Calculated properties

Task: estimate the MS-B86bl result for BaSrYAsO6 in F-43m, #216.
Answer: calculated smallest direct gap 3.805 eV

Task: estimate the GW (G0W0 from HSE06) result for Al2Tl2SSe3 in P3m1, #156 (-2% (0001) biaxial strain).
Answer: calculated smallest direct gap 1.752 eV

Q: What does DFT-PBEsol give for copper cadmium indium sulfide (CuCd2InS4) in I-42m, #121?
A: The calculated smallest direct gap is 0.253 eV.

Q: What does DD-r²SCANH give for lithium nitride (Li3N) in Pm-3m, #221 (+2% uniaxial deformation along [001])?
A: The calculated smallest direct gap is 3.077 eV.

Task: estimate the DFT-HSE06 result for CuSc3P2Te2 in P-4m2, #115.
Answer: calculated smallest direct gap 1.766 eV

Experiment gives unstrained Bi2Se3 (R-3m) a band gap of 0.3 eV (298 K).
Task: estimate the HSE06+D3(BJ) result for rhombohedral Bi2Se3 in R-3m (-3% uniaxial strain along [0001]).
Answer: calculated smallest direct gap 0.422 eV

Q: What does rVV10 give for InAlPAs in Pmm2?
A: The calculated smallest direct gap is 0.640 eV.

Experiment gives CuSbS2 (Pnma) a smallest direct gap of 1.6 eV (300 K, optical absorption).
Task: estimate the DD-r²SCANH result for chalcostibite CuSbS2 in Pnma.
Answer: calculated smallest direct gap 1.552 eV

Q: What does r²SCAN50 give for HP1-SiS2 in P21/c?
A: The calculated smallest direct gap is 7.078 eV.

Q: What does TASK give for rubidium cadmium thorium selenide (Rb2CdThSe4) in P2/m, #10?
A: The calculated smallest direct gap is 3.151 eV.

Task: estimate the DFT-HSE06 result for yttrium aluminum scandium oxide (YAl2ScO6) in P1, #1.
Answer: calculated smallest direct gap 5.543 eV

Task: estimate the DFT-HSE06 result for Na8SF6 in R-3, #148 (same cell size and shape as Ag8SF6).
Answer: calculated smallest direct gap 3.981 eV

Q: What does DFT-HSE06 give for silver indium ruthenium hydride (AgInRuH6) in P312, #149?
A: The calculated smallest direct gap is 2.778 eV and the directionally averaged hole effective mass (harmonic mean) is 0.587 mₑ.

Task: estimate the TASK result for Sc2InAlN4 in R3m (+2.25% biaxial strain in the (0001) plane, other dimensions held).
Answer: calculated smallest direct gap 2.610 eV

Task: estimate the DFT-HSE06 result for BaSrLuAsO6 in F-43m, #216.
Answer: calculated smallest direct gap 5.307 eV

Q: What does DFT-HSE06 give for InGaAl3P5 in R3m?
A: The calculated smallest direct gap is 2.211 eV.